Simulation summary

hybrid DFT (HSE06) run on BaAg2Ga3 in P6/mmm, no. 191 finished: E_f = -0.29 eV atom⁻¹
AM05 run on HfZrMoN2 in Cm, no. 8 finished: density of states within about 0.2 eV of the Fermi energy = 0.298 states/eV per atom
DFT (PBEsol) run on Li2CaGe in Fm-3m, no. 225 finished: density of states within about 0.2 eV of the Fermi energy = 0.071 states/eV per atom, Voigt–Reuss–Hill shear modulus = 30.65 GPa, polycrystalline Young's modulus (Hill) = 73.22 GPa, elastic stiffness c11 = 71.58 GPa, elastic stiffness c12 = 24.16 GPa, elastic stiffness c44 = 36.38 GPa
SOGGA run on Ce3Co2Zn2 in C2/m, no. 12, at a pressure of 6 GPa finished: average volume per atom = 17.3 A^3/atom